fluorinated β-Ga2O3(010), θ(F) = 11.6 nm⁻², top Ga atom (originally bonded to 3 F and 2 O) carrying 1 tfac (the surface has 1 F fewer; tfac = trifluoroacetylacetonate), surface unit cell of 1.37 nm² by r²SCAN+rVV10 (remark: a state may be metastable; the surface is metastable, as it has a lower form) -> Ga Bader charge 2.09 e, sum of the Bader charges of the ligands -0.58 e, Ga atom outward displacement 0.13 Å, shortest bond distance from the Ga atom to the surface 1.89 Å, remaining surface coordination of the Ga atom, ligands excluded 4
first intermediate in the aqueous cleavage of the Si-O bond of Si(OH)F2-OSi(OH)3 (a cluster model of SiO2) by HF2⁻ with NH4⁺, 3 further explicit waters, etchant at 1 mol/L, its parts already together, associative path; at this point: adduct by B3LYP-D4/C-PCM -> interatomic distance r(Si-O) for the bond to the departing group 1.651 Å
N-covered NiAl(110) at a coverage of 8.7 N atoms/nm², starting from the clean surface, surface unit cell of 0.92 nm² by r²SCAN+rVV10 (remark: a rebuilt layer, which a real surface needn't reach; r2SCAN+rVV10's magnetism here may be an artefact; this coverage is unstable against its neighbours, or a lower structure was missed) -> number of cleaved back bonds in the supercell 21
dissociation of adsorbed CH2CCHCC into adsorbed CHCCHCC and H on the Al/Rh-terminated RhAl(110) surface by optB88-vdW//rev-vdW-DF2 (remark: the same calculation in rev-vdW-DF2 missed its lab check) -> activation barrier relative to the adsorbed reactant 0.78 eV
clean (010) face of orthorhombic NiSi (Pnma, shortest axis b), O atom (bonded to W, and to Si of the surface) of intact adsorbed WOCl4, at a coverage of 0.89/nm² by RPBE ΔSCF on r²SCAN+rVV10 geometries (remark: not checked against measurements; the thin slab distorts; the surface is metastable, as it has a lower form; at best metastable, as a reacted form is lower) -> O 1s CLS vs. W-bonded O in gas-phase WOCl4 (WF of the adsorbate-free surface added) -3.14 eV
CoSi2 in Fm-3m, freestanding 4.91-nm-thick (111)-oriented thin film, 48 atomic planes, Si termination top and bottom, bulk-truncated d12(Si–Co) = 0.77 Å, 300 K, I ∥ [1-21] by r²SCAN (remark: not checked against measurements) -> conductance per unit width in the ballistic limit (Fermi energy shifted by -0.2 eV) 51.9 G₀/nm, conductance per unit width in the ballistic limit (Fermi energy shifted by -0.1 eV) 49.6 G₀/nm, conductance per unit width in the ballistic limit (Fermi energy shifted by +0.1 eV) 45.2 G₀/nm, conductance per unit width in the ballistic limit (Fermi energy shifted by +0.2 eV) 42.4 G₀/nm
reaction Ru(acac)2(CO)2(g) + 6 Zn(C2H5)2(g) → Ru(s) + 6 Zn(g) + 15 C2H4(g) + 6 CO(g) + 7 H2(g), acac: acetylacetonate by optB88-vdW//rev-vdW-DF2 (remark: this method missed its lab check, putting depositions too far uphill) -> reaction energy (electronic) 20.82 eV, free energy of reaction, ΔGr, at 200 °C and a partial pressure of 1 bar for each gas 0.95 eV, free energy of reaction, ΔGr, at 300 °C and a partial pressure of 1 bar for each gas -2.65 eV, free energy of reaction, ΔGr, at 400 °C and a partial pressure of 1 bar for each gas -6.24 eV
C15 Al2Sc in Fd-3m, grain-boundary-free, perfectly rough surfaces (p = 0), orientationally averaged by r²SCAN + a Boltzmann size-effect model (remark: not checked against measurements; its bulk resistivity comes from a calculation that missed its lab check) -> resistivity at 295 K for a film thickness of 5 nm 29.4 μΩ-cm, resistivity at 295 K for a film thickness of 10 nm 22.7 μΩ-cm, resistivity at 295 K for a film thickness of 20 nm 19.2 μΩ-cm, resistivity at 295 K for a film thickness of 50 nm 17.1 μΩ-cm
fcc Cu, copper diffusion via vacancies, path: a nearest-neighbour hop by RPBE (remark: the same calculation in PBEsol missed its lab check) -> minimum eigenvalue of ΔPij = Pij(saddle) − ⟨Pij(ground state)⟩, averaged over orientations, P being the elastic dipole tensor (positive for expansion) -0.6 eV, middle principal value of the elastic dipole difference between the transition state and the orientational average of the ground state, positive for expansion 0.0 eV, largest eigenvalue of ΔPij = Pij(saddle) − ⟨Pij(ground state)⟩ averaged over orientations (positive for lattice expansion) 4.9 eV
gaseous TaEt, name: ethyltantalum by ωB97M-V//ωB97X-D3(BJ) (remark: not checked against measurements) -> vertical ionization energy 6.90 eV, adiabatic IE with rearrangement upon ionization 6.71 eV, EA_vert 0.36 eV, adiabatic electron affinity (AEA) 0.47 eV, anion VDE 0.53 eV
Mo in Im-3m, jump of one solute Pt atom into a neighboring Mo vacancy, 2.73 Å jump with fractional vector 0.5, 0.5, 0.5 by RPBE (remark: not checked against measurements) -> activation barrier for the jump 0.76 eV
amorphous InGaZnO4 of low density (5.53 g/cm³), In atom (bonded to 6 O; to 5 O without the defect; 2.68 Å from the defect) at interstitial H (charge +1; as a hydroxyl; nearest metals In at 2.6 Å, In at 2.6 Å, In at 2.7 Å, Ga at 2.8 Å and Ga at 2.8 Å) by HSE06 on r²SCAN geometries (remark: such values missed their lab check, which had only other elements; a learned potential made the glass; includes a lasting rearrangement of the glass) -> ¹¹⁵In quadrupolar coupling constant C_Q -250 MHz
ML SnS (SnS structure), under +2% biaxial strain, relaxed from a polar initial structure by r²SCAN (remark: not checked against measurements) -> armchair component of the 2D stress (tension taken as positive) 0.53 N/m, 2D stress in the zigzag direction (tensile positive) 1.02 N/m
process H2O + SiF(OH)2(OSiH3) → HF + Si(OH)3(OSiH3) in the aqueous phase, 1 M undissociated species in pure water, implicit solvent only by ωB97M-V/SMD//B3LYP-D4 (remark: checked against only a few measurements; the continuum hydrates HF too weakly) -> reaction free energy at 25 °C 33.0 kJ mol⁻¹, electronic reaction energy ΔE 41.0 kJ mol⁻¹
c-Si, Pd(Si) center, total spin moment of 1 μB in the +1 charge state and 0 μB in the 0 charge state by HISS (remark: the spin is unsure; this method missed its lab check) -> (+/0) CTL above the VBM 0.48 eV, (+/0) CTL below the CBM 0.94 eV [experiment: Si (Fd-3m): defect level above the valence band = 0.3 eV (for Pd, donor, substitutional), defect level above the valence band = 0.32 eV (for Pd, donor, defect configuration uncertain, Hall effect or DLTS)]
gaseous TaF4(NH2)⁺, doublet, cation of: amidotetrafluorotantalum by ωB97X-D3(BJ) -> Ta–F distance (center to ligand) 1.824 Å, distance between Ta and N 2.302 Å, smallest F–Ta–F bond angle 99 deg, largest F–Ta–F bond angle 119 deg, min ∠F-Ta-N 81 deg, ∠(F–Ta–N)_max 179 deg
A15 Ta3Sn, geometry optimized at the r²SCAN level by HSE06 + Boltzmann transport with a constant mean free path (remark: the same calculation in r2SCAN missed its lab check) -> ordinary Hall effect (OHE) coefficient at 295 K (weak field, negative for electrons) 3.92 ×10⁻¹⁰ m³/C
free pair of neutral nickel and mercury atoms, lowest electronic state found, unrestricted calculation by scalar-relativistic r²SCAN -> expectation value of S² at a separation of 2.4 Å 2.01
OH-terminated amorphous SiO2 (4.1 OH nm⁻²), etch step (*O)2SiF2 + CHF3(g) → (*O)SiF3 + *OCHF2 (CHF3 breaking the Si-O back bond; once the site has reacted with 1 HF), at the Si atom initially bonded to two F (1.57, 1.58 Å) and two O (1.60, 1.61 Å), 1.61 Å bond cleaved, 1.45 nm² surface cell by transition-state theory on HSE06-D3(BJ)//r²SCAN+rVV10 with a CCSD(T) cluster correction (remark: r2SCAN+rVV10 missed its lab check on barriers; one patch of a glass that a learned potential made; one site of one small amorphous model; the saddle may be that of another motion; the surface is metastable, as it has a lower form) -> log10 of the reaction rate per free site in s⁻¹ from the gas phase at 1 Torr and 25 °C -38.4, log10 of the reaction rate per free site in s⁻¹ from the gas phase at 1 Torr and 250 °C -21.4, log10 of the reaction rate per free site in s⁻¹ from the gas phase at 1 Torr and 600 °C -12.1, log10 of the elementary-step rate constant in s⁻¹ from the adsorbed state at T = 25 °C -32.8, log10 of the elementary-step rate constant in s⁻¹ from the adsorbed state at T = 250 °C -13.8, log10 of the elementary-step rate constant in s⁻¹ from the adsorbed state at T = 600 °C -3.7
migration of the H atom deeper into Ir at its (111) surface, the most weakly bound atom of an adsorbed layer of 10.3 H atoms/nm² (6 per cell), with the others left on the surface, from its most stable site on the surface to that up to 2.15 Å deep, no tunneling by BEEF-vdW + harmonic transition-state theory on rescaled rev-vdW-DF2 geometries and vibrations (remark: not checked against measurements; a lower route may have been missed; the saddle leads to a state with another adatom moved) -> decadic logarithm of the 200 °C rate coefficient in s⁻¹ -1.8, decadic logarithm of the 300 °C rate coefficient in s⁻¹ 0.8, decadic logarithm of the 400 °C rate coefficient in s⁻¹ 2.6
theta-TaN in P-6m2, O(N) center by PBEsol (remark: a doubtful electronic state; not checked against measurements) -> ΔEf at a hydrostatic volume change ΔV/V0 = -1.5% 8 meV, ΔEf at a hydrostatic volume change ΔV/V0 = +1.5% -10 meV, ΔEf at -2% biaxial strain in the (001) plane -45 meV, ΔEf at +2% biaxial strain in the (001) plane 17 meV, formation energy change ΔE_form (uniaxial stress ∥ [100], -1% strain) -3 meV, formation energy change ΔE_form (uniaxial stress ∥ [100], +1% strain) 9 meV
inward diffusion of H at the Al-terminated γ-TiAl(110) surface, indices of the four-atom cell, 1.5 H atoms/nm², from its most stable site up to 2.15 Å deep to that 2.15 to 4.3 Å deep by r²SCAN+rVV10 on rescaled rev-vdW-DF2 geometries (remark: not checked against measurements; the slab may have a lower magnetic state) -> Ea (overall, without ZPE) 0.50 eV
ZnTe in F-43m, 1/2[1-10](111) slip, shuffle set, p = 2×10²⁰ cm⁻³ by LDA on r²SCAN geometries (remark: not checked against measurements) -> unstable SFE with both in-plane and out-of-plane relaxation 675 mJ/m²
the gas-phase ligand exchange CrO2Cl2 + BH3 → CrH(O)2Cl + BH2Cl by r²SCAN-D4//ωB97X-D3(BJ) (remark: not checked against measurements; a species has a lower, rearranged form) -> enthalpy change of the reaction at 298 K 6.6 kJ mol⁻¹